Calculated properties

near-interface Al_In in an a-HfO₂/a-In₂O₃ stack, 6.7 angstroms inside the In₂O₃ (amorphous) from interface 1 by HISS (remark: one site in one model; shallow levels aren't counted) => charge state stable throughout the band gap of amorphous In₂O₃ 0.00 e